Computed values

compound	space group	case	functional	remark	result
Hf<sub>3</sub>C<sub>2</sub> (hafnium carbide)	#166	-	HISS+SOC	-	theoretical energy gap 0.00 eV
Zn<sub>5</sub>NiO<sub>6</sub> (zinc nickel oxide)	#12	-	HISS	-	average electron effective mass 0.28 mₑ
SnCd<sub>3</sub>SeTe<sub>3</sub>	#160	-	HSE06 hybrid DFT	-	atomic volume 35.9 Å^3/atom
W<sub>2</sub>P<sub>3</sub> (tungsten phosphide)	#194	-	optPBE-vdW	-	ΔE<sub>f</sub> -0.13 eV atom⁻¹
Ta-Cu-Al compound TaCuAl	#74	-	r2SCAN meta-GGA	-	density of states within about 0.4 eV of the Fermi energy 0.536 states/eV per atom
Sc<sub>2</sub>SbBi	#194	+0.5% biaxial strain in the (0001) plane	DFT (PBEsol)	-	minimum optical phonon frequency ω<sub>min</sub> at the Γ point (imaginary modes negative) 57.73 cm⁻¹
Hg<sub>3</sub>Zn<sub>2</sub>Te<sub>5</sub> (mercury zinc telluride)	#119	+1.2% uniaxial strain along [001]	r²SCAN+D3(BJ)	-	theoretical energy gap 0.27 eV
ZnLiSBr	#156	-	PET-OMat-S (machine-learned potential)	-	c<sub>44</sub> 11.15 GPa; isotropic Poisson ratio (VRH) 0.312; isotropic aggregate V<sub>P</sub> 4.282 km/s; S-wave velocity of the polycrystalline material 2.238 km/s; Debye temperature (elastic) 264.5 K
Mo-Al compound MoAl	#51	-	r2SCAN meta-GGA	-	theoretical density 6.736 g/cc; ⟨d<sub>NN</sub>⟩ 2.702 Å; unit cell dimension a 4.534 Å; b lattice parameter 2.717 Å; c 4.920 Å; mean bond length between the Al site and its 12 nearest neighbours 2.782 Å
MgCdZnS<sub>3</sub> (magnesium cadmium zinc sulfide)	#156	-3.6% biaxial strain in the (0001) plane, other dimensions held	HSE06 hybrid DFT	-	theoretical energy gap 2.84 eV
La<sub>4</sub>Se<sub>3</sub>SCl<sub>4</sub>	#6	+2.4% biaxial strain in the (001) plane	r2SCAN meta-GGA	-	E<sub>strain</sub> 9.710 meV/atom; average in-plane stress (tensile positive) 2.471 GPa
Mg4S2SeTe	Pm	-	r2SCAN meta-GGA	-	theoretical density 2.933 g/cc; ⟨d<sub>NN</sub>⟩ 2.509 Å; unit cell dimension a 6.772 Å; b lattice parameter 4.216 Å; c 7.295 Å; β (conventional cell) 90.14 deg
Sc-Au-Pt compound Sc<sub>3</sub>Au<sub>2</sub>Pt	#123	-	DFT (PBEsol)	-	ΔE<sub>f</sub> -0.96 eV atom⁻¹
HfTiTa8Mo2	P-1	-	r2SCAN meta-GGA	-	density of states within about 0.4 eV of the Fermi energy 1.147 states/eV per atom; arithmetic mean of the Voigt and Reuss shear moduli 61.96 GPa; isotropic Young's modulus in the Voigt–Reuss–Hill (VRH) scheme 167.5 GPa; highest Γ-point phonon frequency of the simulation cell 228.3 cm⁻¹; enthalpy of mixing ΔH<sub>mix</sub> from the C2/m end members TiTa<sub>4</sub>Mo and HfTa<sub>4</sub>Mo 5.182 meV/atom; isotropic Poisson ratio (VRH) 0.352
Zr<sub>2</sub>Hf<sub>3</sub>S<sub>6</sub>Se<sub>4</sub>	#156	at 1 GPa	rVV10	-	minimum optical phonon frequency ω<sub>min</sub> at the Γ point (imaginary modes negative) 15.23 cm⁻¹
SnSr<sub>6</sub>GeNF	#216	-	MS2	doubtful: it includes the strain energy of another functional's geometry	ΔE<sub>f</sub> -1.13 eV atom⁻¹